DFT results

Compound; Space group; Case; Theory; Remark; Result
Ge4HfMoNi2; P4mm, #99; -; PET-OMat-S (machine-learned potential); without LO-TO splitting; highest phonon wavenumber at q = 0 (without LO–TO splitting) 270 1/cm
B2FeRe; Amm2, #38; fixed MnFeB2 cell; MS-B86bl; -; magnetization M 0.38 μB/atom
AlGaIn2S6; P1, #1; fixed In2AlGaSe6 cell; r²SCAN; -; "lowest zone-centre optic mode frequency (negative when imaginary) 55.40 1/cm; average high-frequency dielectric constant 4.931; n_avg (long-wavelength limit, mean over directions) 2.221"
CN2Zn; C2/m, #12; -; AFQMC; -; cohesive energy 4.699 eV/atom